| compound | symmetry | case | method | remark | result |
|---|---|---|---|---|---|
| β-ZrF4(100) | - | reaction Zr(OCH3)3* + F* → Zr vacancy + ZrF(OCH3)3(g) at a top Zr atom (originally bonded to 6 F), 1.54 nm² cell | RPBE//r²SCAN+rVV10 | not checked against measurements; a state may be metastable | desorption energy of the etch product 0.49 eV |
| dimerized Si(100) (2×1) with a monolayer of H, one on each dimer atom | - | C atom (in C3H7O; bonded to 3 H and C; one of 2 alike) of reacted acetone (turned into C3H7O (with H from the slab, on Si)), adsorbate coverage of 0.85 per nm² | r²SCAN ΔSCF on r²SCAN+rVV10 geometries | other products may be lower | core-level C 1s binding energy (from the vacuum level of the adsorbate-free surface, calibrated to one measured line) 289.48 eV |
| amorphous SiO₂ with 4.1 OH/nm² | - | reaction [C11H19O2]* + Ru(EtCp)2 → EtCp* + [C11H19O2]Ru(EtCp)* (Ru(EtCp)2 = bis(ethylcyclopentadienyl)ruthenium) at a full inhibitor layer of 2,2,6,6-tetramethyl-3,5-heptanedione (enol) (bound by Hthd + OH* → C11H19O2* + H2O; 1.4 per nm²), less one molecule per cell,, A = 1.45 nm² per cell | optB88-vdW//r²SCAN+rVV10 | not checked against measurements; from a constrained structure, not a true saddle; one patch of a glass that a learned potential made; the slab has a lower form | transition-state energy (relative to the separated reactants) 5.10 eV; activation barrier (from the adsorbed state) 6.47 eV |
| amorphous Si₃N₄ film surface with NH₂ and NH site densities of 4.3 and 4.3 nm⁻², respectively | - | reaction C5H7O2* + H2O → Hacac + OH* at a full inhibitor layer of acetylacetone (enol) (bound by Hacac + NH2* → C5H7O2* + NH3; 3.4 per nm²), A = 1.16 nm² per cell | rev-vdW-DF2//r²SCAN+rVV10 | r2SCAN+rVV10 missed its lab check on layers' densities and losses; a higher saddle may lie on the way; its edge-sharing tetrahedra may be unusually reactive; one patch of a glass that a learned potential made; the slab has a lower form | activation barrier (from the adsorbed state) 0.90 eV; transition-state energy (relative to the separated reactants) 0.55 eV |
| amorphous silicon oxycarbide with 9% C and no H (modelled as Si42C10O64) | - | reaction Si-C + HF → Si-F + H-C of one molecule with one Si-C bond, at one 1.98 Å bond picked for a low product, with the attacked Si bonded to 3 O and 1 C, and the leaving C to 4 Si at angles of 108°, 108° and 120° to the bond | transition-state theory on r²SCAN+rVV10 | not checked against measurements; the glass is a bond-switching model; no tunnelling or back reaction | log10 of the prefactor in s⁻¹ (including the zero-point term, 25 °C) 13.1; log10 of the rate constant in s⁻¹ (once the molecule is beside the bond, 400 °C) -2.5; log10 of the rate per bond in s⁻¹ (in equilibrium with the gas at 1 bar, 400 °C) -5.2; log10 of the prefactor in s⁻¹ (including the zero-point term, 400 °C) 12.5; log10 of the rate constant in s⁻¹ (once the molecule is beside the bond, 900 °C) 3.7; log10 of the rate per bond in s⁻¹ (in equilibrium with the gas at 1 bar, 900 °C) -0.6 |
| amorphous ternary oxide containing indium and zinc in a mole ratio of 1 to 3 | - | In atom (bonded to 6 O; to 5 O without the defect; 2.47 Å from the defect) at interstitial H (charge -1; as a hydroxyl; nearest metals Zn at 2.4 Å, In at 2.5 Å, Zn at 2.6 Å, In at 2.6 Å and Zn at 2.8 Å) | DFT-r2SCAN | not checked against measurements; a learned potential made the glass; metals trap two of the electrons, and in HSE06 such forms are almost never as stable as charge +1; includes a lasting rearrangement of the glass; without the cell's charged background, about 0.2 eV higher per unit of positive charge; with the core hole its sign may differ | initial-state In 1s binding-energy shift (relative to its element's mean in the defect-free film) -0.05 eV; initial-state In 1s binding-energy shift (relative to the same atom without the defect) 0.26 eV |
| cleavage of the Si–Si bond in the Si cluster model SiH(SiH₃)₂-SiH₃ by aqueous F⁻ | - | adduct-free direct alternative to the lowest reaction path identified, at 1 M etchant with 3 more explicit waters | ωB97M-V/C-PCM//B3LYP-D4 | this method missed its lab check | Gibbs energy barrier at 25 °C (largest rise from the reactants or any minimum reached first) 115.5 kJ/mol |
| interstitial H at the Σ3 (112)[1-10] symmetric tilt grain boundary in L12 Al3Sc | - | solute concentration per unit boundary area: 0.61 nm⁻² | LAK + Landauer transport | the same calculation in r2SCAN missed its lab check on pure metals' clean boundaries; may not be converged | specific resistance added to the clean boundary's 0.020 fΩ m²; specific resistance 1.80 fΩ m²; mean electron reflection probability 50.2 %; Landauer conductance per area 0.2792 ×10¹⁵ S/m² |
| tetragonal Mo₅Si₃ | No. 140 | Cl substituting for Mo in an off-center position, Mo 4b site | DFT-PBEsol | not checked against measurements | formation energy relative to that of Cl's most stable site (extreme Mo-rich limit, where a native defect costs no energy) 1.15 eV; formation energy relative to that of Cl's most stable site (extreme Si-rich limit, where a native defect costs no energy) 0.00 eV; formation energy relative to that of Cl's most stable site (chemical potentials midway between their two extremes) 0.00 eV |
| amorphous In-Ga-Zn oxide (In:Ga:Zn = 5:1:6) | - | Zn atom (bonded to 5 O at 1.94 to 2.25 Å), defect-free, quenched sample 1 | LAK on r²SCAN geometries | such values missed their lab check; a learned potential made the glass | quadrupole coupling C_Q of ⁶⁷Zn 13.5 MHz |
| an isolated pair of neutral Zn and Tc atoms | - | lowest electronic state found, relative to the separate atoms | scalar-relativistic LDA | not checked against measurements | interaction energy (1.3 Å apart) 33.41 eV; interaction energy (1.4 Å apart) 21.40 eV; interaction energy (1.5 Å apart) 13.38 eV; interaction energy (1.6 Å apart) 8.014 eV; interaction energy (1.8 Å apart) 2.306 eV; interaction energy (2 Å apart) 0.071 eV |
| hydrogen–germanium neutral-atom pair in isolation | - | lowest-lying state found, classical elastic scattering, repulsive part of the interaction, vs. relative kinetic energy | scalar-relativistic LDA | not checked against measurements | momentum-transfer cross section (at 100 eV) 0.842 Å²; momentum-transfer cross section (at 300 eV) 0.369 Å²; momentum-transfer cross section (at 1000 eV) 0.132 Å²; momentum-transfer cross section (at 3000 eV) 0.0414 Å² |
| an isolated pair of neutral Si and Y atoms | - | lowest electronic state found, head-on collision, by centre-of-mass energy | scalar-relativistic MP2 | not checked against measurements | distance of closest approach (at 1 eV) 1.885 Å; distance of closest approach (at 30 eV) 1.313 Å; distance of closest approach (at 100 eV) 1.031 Å; distance of closest approach (at 300 eV) 0.753 Å; distance of closest approach (at 1000 eV) 0.516 Å; distance of closest approach (at 3000 eV) 0.3405 Å |
| Hf₀.₅Zr₀.₅O₂ in the orthorhombic Pbcn structure with 12.5% Sn substitution on the cation sublattice | - | fully relaxed, single Hf₁₄Zr₁₄Sn₄O₆₄ SQS | r²SCAN+rVV10 | - | volume per cation site 36.46 Å³ |
| single uncharged gallium atom in free space | - | unrestricted Kohn–Sham, lowest solution located | scalar-relativistic r²SCAN | - | net number of unpaired spins 1; highest occupied orbital energy -3.18 eV |
| Mo(HBr)(NH)Br2 adsorbed on Mo/N-terminated β-Mo2N(001) | - | - | optB88-vdW//rev-vdW-DF2 | the same calculation in rev-vdW-DF2 missed its lab check; some starts fell apart, so it may be short-lived | formation energy (against Mo(s), HBr(g), NH3(g) and H2(g)) -4.15 eV |